Calculated properties

compound, symmetry, theory, result, measured
magnesium titanate, #167, r2SCAN meta-GGA, heat of formation -3.11 eV/atom, MgTiO3 (R-3): formation enthalpy -1571.1 kJ/mol (298 K)
hafnium tungsten rhenium nitride HfWRe2N6, #63, r2SCAN meta-GGA, ρ 12.01 g cm⁻³; energy above the convex hull of competing phases -121 meV per atom; cohesive energy per atom 6.59 eV/atom, -